NdY₃S₆ (space group P2₁/m, monoclinic) by r²SCAN → root-mean-square displacement of sulfur atoms along a at 298 K 0.087 Å, √⟨u_b²⟩ of S at 298 K 0.088 Å, r.m.s. amplitude of thermal vibration of S along the c-axis at T = 298 K 0.086 Å
rocksalt strontium sulfide, holes by r2SCAN with spin–orbit coupling → Seebeck coefficient at 600 K and a carrier concentration of 1e+18 cm⁻³ 666 μV K⁻¹, Seebeck coefficient at 600 K and a carrier concentration of 1e+19 cm⁻³ 469 μV K⁻¹, Seebeck coefficient at 600 K and a carrier concentration of 1e+20 cm⁻³ 279 μV K⁻¹, Seebeck coefficient at 600 K and a carrier concentration of 1e+21 cm⁻³ 127 μV K⁻¹
CuPSe₄ (space group C2/c, monoclinic) by r2SCAN with spin–orbit coupling (remark: The undoped crystal's own electrons and holes change the coefficient by 10 μV/K or more up to 10¹⁸ per cm³ at 600 K and up to 10²⁰ at 900 K, and the second set's often at heavier doping and lower temperature too. Those values, of which some even have their sign reversed, hang on the gap, and on giving electrons and holes the same relaxation time. r2SCAN usually makes a gap too narrow. HSE06 gives these bands a gap of 1.24 eV) → largest principal value of the undoped σ/τ tensor at 600 K 0.020 ×10¹⁸ per Ω m s, largest principal value of the undoped σ/τ tensor at 900 K 0.36 ×10¹⁸ per Ω m s, undoped σ/τ along the second-best conducting axis at 600 K 0.013 ×10¹⁸ per Ω m s, undoped σ/τ along the second-best conducting axis at 900 K 0.20 ×10¹⁸ per Ω m s, undoped σ/τ along the least conducting axis at 600 K 0.0089 ×10¹⁸ per Ω m s, undoped σ/τ along the least conducting axis at 900 K 0.14 ×10¹⁸ per Ω m s
C₁₂H₁₈BaN₈O₁₀ (space group C2, monoclinic) by r2SCAN and r2SCAN+rVV10 → total (electronic + ionic) dielectric constant 5
CaAl2S4 (space group Fddd), at 300 K by r²SCAN → κph ∥ a 3.4 W/(m K), phonon thermal conductivity along b 2.4 W/(m K), κL,c 1.5 W/(m K)
beta-copper(I) tetraiodomercurate(II) by r2SCAN+rVV10 → E_above_hull 5 meV per atom, crystal binding energy relative to isolated atoms 2.36 eV per atom, crystallographic density Dx 6.18 g/cc, formation energy per atom including spin-orbit coupling -0.239 eV per atom [observed: density = 6.116 g/cm³ (tetragonal (red))]
Ag₂InGaS₄ (space group I4̄, tetragonal), calculated at 300 K by r²SCAN → lattice thermal conductivity along the a axis within a single 100 nm grain 0.67 W/(m K), phonon thermal conductivity in the b direction inside one 100 nm grain 0.67 W/(m K), c-axis lattice thermal conductivity of a single 100 nm grain 0.60 W/(m K)
HfAuAl (space group F-43m), at 600 K by r²SCAN → heat-carrier mean free path (median) 81 nm, median phonon group velocity (heat-carrying modes) 2.1 km/s, median phonon lifetime (heat-carrying modes) 34 ps